## WRhPt (I4mm), (110) surface, 9.7 Å film
r²SCAN+rVV10 results
remark: doubtful: it includes the strain energy of another functional's geometry
surface energy: 3.21 J/m²

## Bi3AsTe3 (P21/m), (010) surface, 10.8 Å film
r2SCAN results
remark: doubtful: it includes the strain energy of another functional's geometry
surface energy: 0.39 J/m²

## (010)-oriented TlSrO<sub>2</sub>Br surface (#11), d<sub>slab</sub> = 6.5 Å
PBEsol results
surface energy: 0.40 J/m²

## Mo3Al2C (P4132), (001) surface, 3.4 Å film
PET-OMAD-S (machine-learned potential) results
surface energy: 2.71 J/m²